With r2SCAN+rVV10, we obtain for a single Zn adatom at a close-packed step of W(110) (remark: the slab's magnetism may be an artefact) a distance to the nearest W atom (at the step's foot) of 2.57 Å, a Bader charge (at the step's foot) of -0.07 e and a magnitude of its Hirshfeld spin moment (at the step's foot) of 0.00 μB.